Computed values

Crystal & Symmetry & Case & Theory & Result \\
\hline
Fe3CoPdNi & P3m1 & - & LDA & density of states within about 0.2 eV of the Fermi energy 0.950 states/eV per atom; spin polarization P close to the Fermi level -23.72 %; largest local spin magnetic moment μ_spin 2.580 μ_B; magnetocrystalline anisotropy energy (MAE, easy axis positive) 0.010 meV/atom; uniaxial magnetocrystalline anisotropy constant K_u (positive for easy axis) 0.146 MJ/m³; element-resolved orbital moment for the most magnetic element 0.059 μ_B \\
Sn2Ge3SSe4 & R3m, rhombohedral & +2.4% isotropic strain within the (10-10) plane & HSE06 & calculated minimum direct band gap 0.599 eV; elastic strain energy 4.916 meV/atom; ⟨σ_∥⟩ (tension positive) 1.294 GPa \\
Cs2Sc2Bi2S & I4/mmm & - & PET-MAD-S 1.6 (machine-learned potential) & atomic volume 35.6 Å^3/atom \\
SrBiFeSnO6 & R3 & on the lattice of SrBiFeTiO6 & B1WC & net magnetization 0.50 μ_B/atom \\
CaIrGaSn & Cmc21 & - & SevenNet-0 (machine-learned potential) & shear modulus (VRH average) 19.66 GPa; Hill-averaged Young's modulus 53.83 GPa; Poisson's ratio (Voigt–Reuss–Hill average) 0.369; longitudinal acoustic velocity (polycrystalline average) 3.383 km/s; shear sound speed (polycrystalline) 1.542 km/s; θ_D from the mean sound velocity 187.2 K \\
Y5ScGa2O2 & Amm2, orthorhombic & [010], [100] shear strain component = +1.5% & GAM & density of states within about 0.2 eV of the Fermi energy 0.776 states/eV per atom \\
BiS2 & C2/m & - & r2SCAN+D3(BJ) & electron band mass 0.25 m₀ \\
Mo2V2S3Te5 & P3m1 & - & vdW-DF2 & ΔH_f -0.42 eV/atom \\